When an O atom (bonded to 3 Ga; 3.61 Å from the defect) at interstitial H (charge -1; as a hydroxyl; nearest metals In at 2.6 Å, Zn at 2.6 Å, Ga at 3.0 Å, Ga at 3.0 Å and Ga at 3.1 Å) in a-InGaZnO₄ (low density, 5.24 g/cc) is calculated with r2SCAN (remark: not checked against measurements; a learned potential made the glass; metals trap two of the electrons, and in HSE06 such forms are almost never as stable as charge +1; without the cell's charged background, about 0.2 eV higher per unit of positive charge; with the core hole its sign may differ), the O 1s BE shift (initial state only) vs. mean O BE of the defect-free film is 0.41 eV and the initial-state contribution to the O 1s binding energy shift, referenced to the same atom with no defect present is -0.06 eV.
We ran r2SCAN on an O atom (bonded to 1 In, 1 Ga and 2 Zn; 3.37 Å from the defect) at an O vacancy holding one H (charge +1; as H on metal; the missing O was bonded to 1 In and 2 Ga; nearest metals Ga at 1.8 Å, In at 2.1 Å, Ga at 2.8 Å, Ga at 3.2 Å and Ga at 3.2 Å) in a-InGaZnO (In:Ga:Zn = 1:3:2) (remark: not checked against measurements; a learned potential made the glass; without the cell's charged background, about 0.2 eV higher per unit of positive charge; with the core hole its sign may differ) and found that its O 1s BE shift (initial state only) vs. mean O BE of the defect-free film is 0.57 eV and its initial-state contribution to the O 1s binding energy shift, referenced to the same atom with no defect present is -0.11 eV.
When an O atom (bonded to 3 Ga; 3.15 Å from the defect) at an O vacancy (charge 0; the missing O was bonded to 3 Ga; nearest metals Ga at 1.6 Å, Ga at 1.6 Å, Ga at 3.0 Å, Ga at 3.1 Å and Ga at 3.8 Å) in amorphous Ga2O3 is calculated with r2SCAN (remark: not checked against measurements; a learned potential made the glass; with the core hole its sign may differ), the O 1s BE shift (initial state only) vs. mean O BE of the defect-free film is 0.10 eV and the initial-state contribution to the O 1s binding energy shift, referenced to the same atom with no defect present is 0.07 eV.
We ran r2SCAN on an O atom (bonded to 3 In; 2.94 Å from the defect) at an O vacancy holding one H (charge +1; as H on metal; the missing O was bonded to 1 In and 3 Zn; nearest metals Zn at 2.0 Å, Zn at 2.1 Å, Zn at 2.4 Å, In at 2.5 Å and In at 3.0 Å) in a-InGaZnO (In:Ga:Zn = 3:1:1) (remark: not checked against measurements; a learned potential made the glass; without the cell's charged background, about 0.2 eV higher per unit of positive charge; with the core hole its sign may differ) and found that its O 1s BE shift (initial state only) vs. mean O BE of the defect-free film is -0.37 eV and its initial-state contribution to the O 1s binding energy shift, referenced to the same atom with no defect present is -0.10 eV.